Simulation summary

Q: What does rev-vdW-DF2 give for CsNaCdO2 (C2/m) (remark: doubtful: it includes the strain energy of another functional's geometry)?
A: The ΔHf is -1.3 eV atom⁻¹.

Q: What does WC give for Ca2Cu3 (Immm) (remark: doubtful: it includes the strain energy of another functional's geometry)?
A: The ΔHf is -0.1 eV atom⁻¹.

Q: What does HSE give for Pd3Pt5In4 (P-1, triclinic)?
A: The ΔHf is -0.6 eV atom⁻¹.

Q: What does MS1 give for Hf2NbSb (P4/mmm, tetragonal)?
A: The ΔHf is -0.4 eV atom⁻¹.

Q: What does r²SCAN give for ordered Ba2Sb0.25As0.75 (Amm2, orthorhombic)?
A: The ΔHf is -1.1 eV atom⁻¹.

Task: estimate the GGA-PBEsol result for GaSiP (R3m, rhombohedral).
Answer: ΔHf -0.2 eV atom⁻¹

Task: estimate the PET-OMat-S (machine-learned potential) result for V3N (P6322, hexagonal).
Answer: ΔHf -0.7 eV atom⁻¹

Q: What does r²SCAN give for MgGaP (P4/nmm, tetragonal)?
A: The ΔHf is -0.4 eV atom⁻¹.

Q: What does AM05 give for ordered ZrNbAl0.5Ga0.5 (Cmcm, orthorhombic) (remark: doubtful: it includes the strain energy of another functional's geometry)?
A: The ΔHf is -0.4 eV atom⁻¹.

Task: estimate the r²SCAN result for rhombohedral Al4C3 (R-3m, rhombohedral).
Answer: ΔHf -0.3 eV atom⁻¹
Experiment gives it a formation enthalpy of -215.8 kJ/mol (298 K).

Q: What does GGA-PBEsol give for CsNaPdH2 (R3m)?
A: The ΔHf is -0.2 eV atom⁻¹.

Task: estimate the HSE result for Ti3Rh3Ni2B (P-62m).
Answer: ΔHf -0.9 eV atom⁻¹

Q: What does r²SCAN give for MoRu3Co2 (P-6m2, hexagonal)?
A: The ΔHf is 0.2 eV atom⁻¹.

Q: What does PET-OMat-S (machine-learned potential) give for ordered AuIn0.5Ga0.5Te2 (I-42m, tetragonal)?
A: The ΔHf is -0.2 eV atom⁻¹.

Q: What does HSE give for Gd5YAg4Al2 (I4/mmm, tetragonal)?
A: The ΔHf is -0.3 eV atom⁻¹.

Task: estimate the GGA-PBEsol result for RbKNaAs (P63mc, hexagonal).
Answer: ΔHf -0.3 eV atom⁻¹

Task: estimate the HSE result for Ir3RhIn4 (Im-3m, cubic).
Answer: ΔHf -0.3 eV atom⁻¹

Task: estimate the optB88-vdW result for NiCuIn (F-43m, cubic).
Answer: ΔHf 0.2 eV atom⁻¹

Q: What does GGA-PBEsol give for Sr3GeO5 (P-43m)?
A: The ΔHf is -2.6 eV atom⁻¹.

Q: What does r2SCAN+SOC give for Sc3Hf2ZrIr6 (C2/m) (remark: doubtful: it includes the strain energy of another functional's geometry)?
A: The ΔHf is -1.0 eV atom⁻¹.

Q: What does r2SCAN+D3(BJ) give for Sc2SSe2 (R-3m)?
A: The ΔHf is -2.0 eV atom⁻¹.

Task: estimate the LDA result for GaGeSb (P-3m1, trigonal).
Answer: ΔHf 0.0 eV atom⁻¹

Q: What does PET-OMat-S (machine-learned potential) give for Mg2PbSiP4 (I-4, tetragonal)?
A: The ΔHf is -0.3 eV atom⁻¹.

Task: estimate the optB88-vdW result for CdHg5Se2Te4 (C2, monoclinic) (remark: doubtful: it includes the strain energy of another functional's geometry).
Answer: ΔHf -0.1 eV atom⁻¹

Q: What does AM05 give for ordered CoNiGe0.5Si0.5 (P4mm, tetragonal) (remark: doubtful: it includes the strain energy of another functional's geometry)?
A: The ΔHf is -0.3 eV atom⁻¹.

Q: What does r²SCAN give for NbTa2Mo3 (Amm2, orthorhombic)?
A: The ΔHf is -0.1 eV atom⁻¹.

Task: estimate the GGA-PBEsol result for LiAlSi (F-43m, cubic).
Answer: ΔHf -0.2 eV atom⁻¹

Task: estimate the LDA result for LaPdGe2Si (I4mm, tetragonal).
Answer: ΔHf -0.8 eV atom⁻¹

Task: estimate the GGA-PBEsol result for CdHgMg4S6 (P3m1, trigonal).
Answer: ΔHf -1.1 eV atom⁻¹

Task: estimate the r²SCAN result for GdSnN (P4/nmm, tetragonal).
Answer: ΔHf -0.8 eV atom⁻¹

Task: estimate the WC result for Al3PAsSb (C2221, orthorhombic) (remark: doubtful: it includes the strain energy of another functional's geometry).
Answer: ΔHf -0.4 eV atom⁻¹

Q: What does PET-MAD-S 1.6 (machine-learned potential) give for Zr2AgAl (Pmm2, orthorhombic) (remark: doubtful: it relaxed to a cell whose proportions differ from the given one's by over 8%)?
A: The ΔHf is -0.2 eV atom⁻¹.